Crystal	System	Theory	Remark	Shortest Ru-C distance to the leaving ligand in the reactant [Å]	Longest Ru-C bond length to the leaving ligand in the reactant [Å]	sum of Wiberg-Mayer bond orders to the leaving ligand	Bader charge of the leaving ligand in the reactant [e]	Electronic dissociation energy to frozen fragments [kJ mol⁻¹]
gas-phase reaction Ru(allyl)2 → Ru(allyl) + allyl	-	PBE0-D3(BJ)	a ground state's spin is unsure	2.047	2.162	1.70	-0.30	380
gas-phase reaction Ru(PhEt)(cod) → Ru(PhEt) + cod	PhEt: ethylbenzene, cod: 1,5-cyclooctadiene	PBE0-D3(BJ)	-	2.124	2.138	2.19	-0.47	527